r2SCAN-L predicts that Ba3Ru2NiO9 [P-3m1] (remark: not the ground state) has a largest spin moment on one atom of 1.905 μB.
optB88-vdW gives Ba$_2$MgF$_6$ [P-3m1] a hole mass (harmonic mean over directions) of 1.780 m_e.